Computed values

Q: What does HSE06-D3(BJ)//r2SCAN+rVV10 give for the reaction SiH3* + H* → SiH4(g) (recombinative desorption) at two neighbouring top atoms (Al-SiH3 and Al-H) on otherwise H-terminated AlN(0001) (θ_H = 0.75 ML, cell area 1.00 nm²) (remark: not checked against measurements)?
A: The reaction energy ΔEr to the isolated products is 3.37 eV.

Task: estimate the r²SCAN result for ZnS in No. 186 (wurtzite, uniaxial tension along [101̄0], all other stress components relaxed).
Answer: E_strain at tensile strain ε = 15% 119.0 meV per atom, E_strain at tensile strain ε = 15.4% 124.9 meV per atom, E_strain at tensile strain ε = 15.8% 130.9 meV per atom, E_strain at tensile strain ε = 17.5% 153.9 meV per atom and E_strain at tensile strain ε = 20% 181.8 meV per atom

Task: estimate the r²SCAN result for a Ge vacancy near the SiO₂/Ge(001) interface (4.9 Å deep on the Ge side of interface 1, 4 Ge bonds at the site) (remark: one site in one model; shallow levels aren't counted).
Answer: energetically favored charge state with EF at the VBM of germanium -1 e and stable charge state at the Ge CBM -2 e

Q: What does rev-vdW-DF2 give for an ordered monolayer of the amine C6H7N (R-NH2 → RNH2*, R = phenyl) on pristine Ni(111) (3.85 molecules per square nanometre, with 2 in the computational cell) (remark: this kind of calculation missed its lab check; such tilts were far too large)?
A: The average inclination of the tails to the substrate normal is 40 degrees.